{"compound": "the gas-phase abstraction Ti(N(CH3)2)3Cp + CH3 → Ti(CH3NCH2)(N(CH3)2)2Cp + CH4", "method": "transition-state theory with Eckart tunneling on PW6B95-D3(BJ)//ωB97X-D3(BJ)", "remark": "not checked against measurements", "log10 k at 100 °C (high-pressure limit, k in cm³ molecule⁻¹ s⁻¹)": -15.7, "log10 k at 200 °C (high-pressure limit, k in cm³ molecule⁻¹ s⁻¹)": -15.3, "log10 k at 300 °C (high-pressure limit, k in cm³ molecule⁻¹ s⁻¹)": -15.0, "log10 k at 400 °C (high-pressure limit, k in cm³ molecule⁻¹ s⁻¹)": -14.7}
{"compound": "hydroxylated wurtzite ZnO(0001) with 5.6 bridging OH/nm²", "system": "reaction O-ZnEt* + H2O2 → O-Zn(OEt)* + H2O (oxidant's insertion; following O-H* + ZnEt2 → O-ZnEt* + C2H6; the grafted Zn is bonded to one O and one OH of the surface), slab model with a 1.08 nm² lateral cell", "method": "r2SCAN+rVV10", "remark": "other bonds change too; the polar slab has an unscreened field; the saddle covers only a later part of the step", "ZPE correction to Ea (initial state of the path as reference) [eV]": -0.11, "zero-point energy correction to the transition-state energy relative to the separated reactants [eV]": 0.05}
{"compound": "model structure 3 for the SiO2-on-Si(001) system", "system": "O atom (bonded to 2 Si at 1.61 to 1.62 Å with an angle of 156°; 4.1 Å from the defect's centre; 0.3 Å into the amorphous SiO2 from the interface) at a Si vacancy with added 3 H (charge +1; 3.3 Å into the Si from the interface) in a stack", "method": "HSE06 ΔSCF", "remark": "atoms' shifts narrowly missed their lab check; one small model of the interface", "core-level shift (CLS) of O 1s from its mean binding energy inside the pristine (defect-free) amorphous SiO2 [eV]": -0.75}
{"compound": "rutile titanium dioxide", "system": "Ti vacancy (V_{Ti}), μ_tot(q = -2) = 0 μB, μ_tot(q = -3) = 1 μB, q = -3 in a metastable atomic configuration", "method": "DFT (r2SCAN)", "remark": "one charge is never the lowest (negative U); one charge would lose its carrier to a band; depends on the cell's size; this method missed its lab check", "E(-2/-3) - E_VBM [eV]": 2.29, "E_CBM - E(-2/-3) [eV]": -0.08}
{"compound": "Ga_Al near the a-Al2O3/a-In3GaZn2O8 interface", "system": "site in the amorphous Al2O3 film, 5.1 Å off interface 1, CN = 5 (O)", "method": "hybrid DFT (HSE06)", "remark": "one site in one model", "total spin moment in charge state 0 [Bohr magnetons]": 0.00, "closest-neighbor bond length of the Ga atom, to O, charge state 0 [Å]": 1.790, "atomic charge of Ga in the intrinsic atomic orbital basis, charge state 0 [e]": 1.17}
{"compound": "O-vacancy defect in low-density a-InGaZnO4 (5.24 g cm⁻³)", "system": "168-atom supercell, sample 3", "method": "HSE06 (relaxed in HSE06) + transition-state theory with r2SCAN prefactors", "remark": "a learned potential made the glass; not checked against measurements; corrected for the glass's own relaxation", "trap-limited defect diffusivity at 100 °C as log10(D in cm²/s), EF at the CBM, trapping in charge state 0": -21.9, "trap-limited defect diffusivity at 200 °C as log10(D in cm²/s), EF at the CBM, trapping in charge state 0": -17.3, "trap-limited defect diffusivity at 300 °C as log10(D in cm²/s), EF at the CBM, trapping in charge state 0": -14.3, "trap-limited defect diffusivity at 400 °C as log10(D in cm²/s), EF at the CBM, trapping in charge state 0": -12.2}
{"compound": "amorphous In-Ga oxide (In:Ga = 1:5)", "system": "Ga atom (bonded to 5 O; to 4 O without the defect; 3.44 Å from the defect) at interstitial H (charge -1; as a hydroxyl; nearest metals Ga at 2.3 Å, Ga at 2.5 Å, Ga at 2.6 Å, Ga at 2.7 Å and Ga at 2.7 Å)", "method": "LAK on r2SCAN geometries", "remark": "such values missed their lab check; a learned potential made the glass; metals trap two of the electrons, and in HSE06 such forms are almost never as stable as charge +1; includes a lasting rearrangement of the glass", "⁷¹Ga quadrupole coupling C_Q (eQV_zz/h) [MHz]": -8.7}
{"compound": "α-AlF3(01-12) decorated with a single added AlF3 unit", "system": "ligand transfer F* + Hhfac → hfac* + HF, which hands hfac to the added Al atom (originally bonded to 5 F), periodic surface cell, 1.92 nm² in area", "method": "ωB97M-V//r2SCAN+rVV10", "remark": "r2SCAN+rVV10 missed its lab check on barriers; a higher saddle may lie on the way; a lower path may exist; the barrier may be largely the molecule's release from another site; the product has a lower form", "effective barrier including desorption, defined as the largest rise from any state to a later state [eV]": 2.29}
{"compound": "aqueous Si–C bond cleavage in the low-k SiCOH model cluster Si(OH)2F–CH3 by H2O with the assistance of ethylenediamine", "system": "associative attack at 1 molar etchant, with 3 more water molecules included explicitly", "method": "ωB97M-V/SMD//B3LYP-D4", "remark": "this method missed its lab check", "gas-phase electronic energy component of the Gibbs free energy of activation at 25 °C [kJ mol⁻¹]": 56.9, "implicit solvation term in ΔG‡ (25 °C) [kJ mol⁻¹]": 17.1, "ΔZPE‡ at 25 °C [kJ mol⁻¹]": 1.7, "thermal correction to ΔH‡ at 25 °C (ZPE not included) [kJ mol⁻¹]": -2.9, "entropic barrier −TΔS‡ at 25 °C [kJ mol⁻¹]": 59.2}
{"compound": "amorphous Ga-Zn mixed oxide with a molar Ga-to-Zn ratio of 2:1", "system": "Zn atom (bonded to 3 O and 1 H; to 5 O without the defect; 1.93 Å from the defect) at an O vacancy holding two H (charge 0; as two H on metals; the missing O was bonded to 2 Ga and 2 Zn; nearest metals Ga at 2.2 Å, Ga at 2.4 Å, Zn at 2.5 Å, Zn at 2.6 Å and Ga at 3.6 Å)", "method": "DFT (r2SCAN)", "remark": "such values missed their lab check; a learned potential made the glass", "⁶⁷Zn quadrupolar coupling constant C_Q [MHz]": 30.1, "electric-field-gradient (EFG) asymmetry η": 0.65}
{"compound": "amorphous In-Zn mixed oxide with a molar In-to-Zn ratio of 1:3", "system": "Zn atom (bonded to 4 O; 3.88 Å from the defect) at an O vacancy with one H 3.0 Å away (charge -1; as H on metal; the missing O was bonded to 1 In and 3 Zn; the metals nearest to the vacant site are Zn at 1.4 Å, Zn at 1.5 Å, In at 2.1 Å, Zn at 2.5 Å and Zn at 3.2 Å)", "method": "LAK on r2SCAN geometries", "remark": "such values missed their lab check; a learned potential made the glass; it may ionize in a larger cell; metals trap two of the electrons, and in HSE06 such forms are almost never as stable as charge +1", "⁶⁷Zn quadrupolar coupling constant C_Q [MHz]": 21.3}
{"compound": "a free-standing (-111) film of 6 cation layers cut from monoclinic (P21/c) ZrO2", "system": "with 2 H2O taken up on each face, doped with 1 La for Zr and 1 interstitial H per 44 Å² cell, dopants in the middle layers", "method": "r2SCAN+rVV10", "remark": "not checked against measurements", "doping reaction energy (reactants: H2O and hexagonal La2O3, by-product: monoclinic ZrO2) [eV per La]": 0.723}
{"compound": "fluorinated (-111) facet of m-HfO2 (θ_F = 18.3 nm⁻²)", "system": "O atom (bonded to C and Si, and to Hf of the surface) of intact adsorbed SiMe3(OMe), θ = 0.76 nm⁻²", "method": "HSE06 ΔSCF on r2SCAN+rVV10 geometries", "remark": "not checked against measurements; the surface is metastable, as it has a lower form; a bond of the surface opens", "core-level O 1s binding-energy shift (relative to O bonded to C and Si in gaseous SiMe3(OMe)) [eV]": 2.64}
{"compound": "Pd at the symmetric [1-100] tilt grain boundary with (11-22) boundary plane in hcp Ru", "system": "solute swapped for a Ru atom 1.2 Å from the plane of the boundary, one per 0.95 nm² of boundary area", "method": "DFT (r2SCAN)", "remark": "this method missed its lab check", "energy change on moving the solute from a substitutional site in bulk Ru to the segregation site [eV]": -0.13}
{"compound": "cubic ZnS (F-43m) doped with I on 6.25% of the S sites (1.6×10²¹ cm⁻³)", "system": "periodically repeated neutral dopants, lattice constants fixed at the undoped r2SCAN values, no SOC", "method": "DFT (r2SCAN)", "remark": "the same calculation in HSE06 missed its lab check", "calculated doping-induced band gap change between the host-like band edges [eV]": -0.117}
{"compound": "a shorted capacitor of polar (Pca21) Hf0.5Zr0.5O2 (111) between Rh(111) electrodes", "system": "6 cation planes thick, ordered alloy, fcc Rh strained to fit the film, abrupt single-domain model, polarization counted from cubic fluorite, with 1 O added for each outermost cation at its top interface, at the top electrode", "method": "TASK on r2SCAN+rVV10 geometries", "remark": "the same calculation in r2SCAN+rVV10 missed its lab check; includes any change in the interface's bonding", "Φn(P away from electrode) − Φn(P toward electrode) [eV]": -0.15}
{"compound": "cubic magnesium oxide (MgO)", "space_group": "Fm-3m", "system": "N–N complex (N_{O}–N_{O}), charge +2, spin 1, about D2h symmetry, nucleus: O with 6 Mg at 1.91 to 2.17 Å, 3.17 Å from the atom with the most spin, mean of 4 alike", "method": "r2SCAN on HSE06 geometries", "¹⁷O NQCC [MHz]": -0.62, "Voronoi spin population of the atom [electrons]": 0.009}
{"compound": "monoclinic zirconia", "system": "C–Sc complex (C_{O}–Sc_{Zr}), most stable configuration of each charge state", "method": "DD-r2SCAN", "remark": "not checked against measurements", "Ω_rel for q = +1 with EF at the valence-band maximum [Å^3]": 3.5, "relaxation volume for q = +1, EF at the CBM [Å^3]": 3.8}
{"compound": "amorphous In-Zn mixed oxide with a molar In-to-Zn ratio of 1:5", "system": "Zn atom (bonded to 4 O; 3.86 Å from the defect) at an O vacancy holding one H (charge -1; as H on metal; the missing O was bonded to 4 Zn; nearest metals Zn at 1.9 Å, Zn at 1.9 Å, Zn at 2.0 Å, Zn at 2.5 Å and In at 3.0 Å)", "method": "DFT (r2SCAN)", "remark": "not checked against measurements; a learned potential made the glass; it may ionize in a larger cell; metals trap two of the electrons, and in HSE06 such forms are almost never as stable as charge +1; without the cell's charged background, about 0.2 eV higher per unit of positive charge; with the core hole its sign may differ", "Zn 1s binding energy shift without final-state effects, relative to the Zn average in the defect-free film [eV]": 0.60, "Zn 1s BE shift (initial state only, same atom, defective minus pristine) [eV]": 0.04}
{"compound": "tetragonal zirconium silicate (ZrSiO4)", "space_group": "I4_1/amd", "system": "Al–vacancy complex (Al_{Si}–V_{O}), charge +2, spin 1/2, about C1 symmetry, nucleus: Si with 4 O at 1.61 to 1.68 Å, 3.31 Å from the atom with the most spin", "method": "hybrid DFT (HSE06)", "Voronoi spin population of the atom [electrons]": 0.000}
{"compound": "zincblende silicon carbide", "system": "Si interstitial (Si_{i}), 3C polytype, charge +3, spin 1/2, about C3v symmetry, nucleus: C with 4 Si at 1.87 to 1.89 Å, 5.65 Å from the atom with the most spin, mean of 4 alike", "method": "r2SCAN on HSE06 geometries", "remark": "the cell is far too small for this state", "Voronoi spin population of the atom [electrons]": 0.003}
{"compound": "I-adsorbed Nb(110) (θ = 1.1 I/nm², initially adsorbate-free surface)", "system": "reaction I(g) → I(surface), periodic surface cell, 0.92 nm² in area", "method": "rev-vdW-DF2//r2SCAN+rVV10", "remark": "r2SCAN+rVV10 missed its lab check", "average ΔE of reaction over the coverage range from zero to the present coverage [eV]": -4.05}
{"compound": "amorphous Ga-Zn mixed oxide with a molar Ga-to-Zn ratio of 1:1", "system": "Ga atom (neighbours O at 1.79, 1.85 and 1.87 Å; H at 1.64 Å; nearest metal Zn at 3.01 Å; 1.64 Å from the defect) at an O vacancy holding one H (charge 0; as H on metal; the missing O was bonded to 2 Ga and 1 Zn; nearest metals Ga at 1.7 Å, Ga at 1.9 Å, Zn at 2.3 Å, Zn at 3.0 Å and Zn at 3.3 Å)", "method": "HSE06 on r2SCAN geometries", "remark": "a learned potential made the glass; it may ionize in a larger cell; this form is never the stable one in HSE06", "s-channel spin population in the atom's projector augmented-wave sphere [electrons]": 0.035, "p component of the local spin magnetization in the PAW sphere [electrons]": 0.049, "d-orbital spin population in the atom's PAW sphere [electrons]": 0.006}
{"compound": "α-cristobalite SiO2(101) with 4.9 single silanols per nm²", "system": "band of the umbrella of SiH3 bonded to O (mixed with the Si-O stretch of O bonded to Hf and Si; one mode per cell) at the reacting site after the step Hf-O-H* + SiH3(NiPr2) → Hf-O-SiH3* + HNiPr2 (earlier: HfCl4 binds at O-H and loses Cl as HCl, then H2O replaces the grafted group's Cl with OH, releasing HCl (three times)), 1.6 nm² cell", "method": "r2SCAN+rVV10", "remark": "such values missed their lab check in r2SCAN+rVV10; the product may have lower forms", "ω_harm [cm⁻¹]": 978, "harmonic wavenumber ν̃ of the deuterated analogue (D instead of H) [cm⁻¹]": 735}
{"compound": "wurtzite aluminum nitride", "space_group": "P6_3mc", "system": "interstitial Pt atom (Pt_{i}), defect charge q = 0, n_def = 1 × 10^20 cm^-3, T = 300 K, RTA solution", "method": "PBEsol (partly with r2SCAN force constants) + T-matrix and Boltzmann transport", "remark": "the same calculation in r2SCAN missed its lab check", "vibrational frequency below which modes carry 50% of the phonon heat flux [THz]": 6.7, "phonon MFP Λ at κ_cum/κL = 50% [nm]": 31}
{"compound": "formation of Rh(CO)2* and Cl* from RhCl(CO)2* on the Al/Rh-terminated RhAl(110) slab at an initial coverage of 15.8 Rh* per nm²", "system": "slab area 1.01 × 10⁻¹⁴ cm² per cell", "method": "harmonic transition-state theory on r2SCAN+rVV10//rev-vdW-DF2", "remark": "the same calculation in rev-vdW-DF2 missed its lab check on clean surfaces' barriers; the surface itself rearranges; may be too fast, as any rise to the separated fragments isn't counted", "log10(kf/s⁻¹) at 200 °C": 12.2, "log10(kf/s⁻¹) at 300 °C": 12.2, "log10(kf/s⁻¹) at 400 °C": 12.2}
{"compound": "interstitial H in amorphous In-Si-Zn-O with an In:Si:Zn atomic ratio of 3:1:2", "method": "HSE06 (relaxed in HSE06)", "remark": "a learned potential made the glass; not checked against measurements; the RPA puts such levels lower in energy; some of its traps are shallow in r2SCAN, and may ionise in a larger cell", "standard deviation over samples of the +1/-1 transition level, between each charge's most stable site [eV]": 0.18}
{"compound": "clean Ge(100)-p(2×2) with buckled dimers", "system": "surface Ge atom (bonded to 3 Ge, and to N of the adsorbate; 0.5 Å below the adsorbate-free surface's top heavy atom) beside the adsorbed product of the step NH3 → NH2* + H* (NH3 dissociates at a bond to H), θ = 0.78 nm⁻²", "method": "HSE06 ΔSCF on r2SCAN+rVV10 geometries", "remark": "a 3p hole stands in for the 3d one; the product may have lower forms", "binding energy Eb of the germanium 3d5/2 level with respect to the vacuum level of the surface without adsorbates (calibrated to one measured line) [eV]": 34.07, "Ge 3d5/2 binding energy shift relative to the substrate peak [eV]": 0.25}
{"compound": "cubic nickel disilicide (NiSi2)", "space_group": "Fm-3m", "system": "interstitial O atom (O_{i}), ground-state configuration, O adjacent to 2 Si and 1 Ni", "method": "DFT (r2SCAN)", "remark": "rough, from a coarse k-mesh", "defect relaxation volume [Å^3]": 13.0}
{"compound": "homogeneous gas-phase protolytic reaction between RuF5 and CH3CH2OH producing Ru(CH3CH2O)F4 and HF", "method": "PBE0-D3(BJ)//ωB97X-D3(BJ)", "remark": "the same calculation in ωB97M-V missed its lab check on activation energies; the saddle lies below the separated products", "ΔH‡ for the quartet channel at T = 298 K referenced to the isolated reactants [kJ mol⁻¹]": -92.0}
{"compound": "H_i in a-HfO2/a-SiO2 between TiN(001) electrodes (+1.7 O/nm²)", "system": "4.0 Å from the electrode's outer plane at interface 1 (with the amorphous HfO2), in the amorphous HfO2, 8.6×10¹³ per cm²", "method": "LAK", "remark": "one site in one model", "number of electrons transferred from the defect to the electrode (Bader)": -0.45, "atoms-in-molecules (AIM) net charge on the hydrogen atom [e]": -0.55}
{"compound": "near-interfacial N atom occupying one C site in a stack of SiO2 on the polar planes of 4H-SiC", "system": "within the 4H-SiC layer, 3.9 Å from its Si-polar (0001) face adjoining SiO2 at interface 1, site bonded to 4 Si", "method": "DFT (r2SCAN)", "remark": "one site in one model; shallow levels aren't counted", "charge state of lowest formation energy for EF from Ev to Ec of 4H-SiC [e]": 1}